Calculations on KVSe$_2$(11$\bar{2}$0) surface (#194) (film thickness 3.5 Å) with optPBE-vdW yield a net magnetic moment of 0.50 μB per atom.
With DFT (PBEsol), we obtain for Co$_2$PtNi$_3$(010) surface (#38) (film thickness 3.9 Å) a net magnetic moment of 1.11 μB per atom.
Calculations on Fe$_2$Co$_3$Ga (#12) with PBEsol+SOC yield a net magnetic moment of 1.63 μB per atom.
Calculations on Ca$_2$NiWO$_6$(010) surface (#14) (film thickness 8.3 Å) with vdW-DF-cx yield a net magnetic moment of 0.20 μB per atom.
With HISS, we obtain for the (11-20) surface of SrFeO6I (P312) (10.4 Å film) (remark: not the ground state) a net magnetic moment of 0.44 μB per atom.
With LDA (VWN), we obtain for RuNi$_4$Pd (#123) (remark: doubtful) a net magnetic moment of 0.17 μB per atom.
With DFT (PBEsol), we obtain for FeCo$_3$(10$\bar{1}$0) surface (#164) (film thickness 6.4 Å) a net magnetic moment of 1.89 μB per atom.
Calculations on the (100) surface of CoGe (Pnma) (8.0 Å film) with DFT (PBEsol) yield a net magnetic moment of 0.37 μB per atom.